Simulation summary

LiBC in #194
functional: PBEsol
remark: doubtful: it includes the strain energy of another functional's geometry
formation energy per atom: -0.36 eV/atom

MoW<sub>2</sub>C<sub>3</sub> in #8
functional: PBEsol
near-Fermi-level density of states (DOS, window half-width ≈ 0.4 eV): 0.178 states/eV per atom

PtNi<sub>2</sub>CoHf<sub>2</sub>Si<sub>4</sub> in #8
functional: PBE
near-Fermi-level density of states (DOS, window half-width ≈ 0.4 eV): 0.567 states/eV per atom
spin polarization ratio near the Fermi energy: -3.78 %
maximum local spin moment: 0.373 μB

ordered Zr<sub>0.5</sub>Ti<sub>0.5</sub>Si(100) surface in #31, 5.6 Å thick
functional: LDA
near-Fermi-level density of states (DOS, window half-width ≈ 0.2 eV): 0.551 states/eV per atom